Within HSE06, SiGe [P3m1] (at 2 GPa) is found to have a calculated direct gap E_g,dir of 1.201 eV.
Within PBEsol, D022-ordered Ni3Cr (remark: not the ground state) is found to have an average volume per atom of 11 Å^3/atom.
Within r2SCAN, trigonal Cd2HgTe3 [P3m1] (+1.5% shear strain between [1-100] and [11-20]) is found to have a calculated energy gap of 0.4 eV.
orthorhombic HfZr2TiO8 [C222] (-3% biaxial strain in the (001) plane, other dimensions held) was studied in mBJ, where its conduction-band effective mass equals 1.05 m_e.